Computed values

Formula & Space group & Method & Remark & net spin moment [μ_B/atom] \\
\hline
TaBS4 & I222 & r2SCAN+rVV10 & - & 0.00 \\
hexagonal zinc metatitanate & - & DFT-r2SCAN & - & 0.00 \\
CrMoI6 & R3 & r2SCAN+rVV10 & - & 0.75 \\
MnCoNiAs & P4/nmm & DFT-PBE & - & 1.32 \\
Li3Cu2O4 & C2/m & DFT-r2SCAN & - & 0.00 \\
CoBe & Pm-3m & DFT-r2SCAN & - & 0.23 \\
Li2B2S5 & Fmm2 & DFT-r2SCAN & - & 0.00 \\
CsTaCl6 & P42/mcm & DFT-r2SCAN & - & 0.00 \\
YNiO3 & C2/m & r2SCAN+U & - & 0.20 \\
Os2TiGe & Fm-3m & DFT-r2SCAN & - & 0.00 \\
SbBrCl4 & Pmmn & r2SCAN+D4 & - & 0.00 \\
MoMn3N & Pm-3m & DFT-r2SCAN & the magnetic order is undecided & 0.00 \\
magnesium hydride & Fd-3m & DFT-HSE06 & - & 0.00 \\
Na3TlCeO5 & C2/m & DFT-r2SCAN & - & 0.00 \\
LaIrPtSi2 & P4/nmm & DFT-r2SCAN & - & 0.00 \\
chalcopyrite copper gallium diselenide & - & DFT-PBEsol & - & 0.00 \\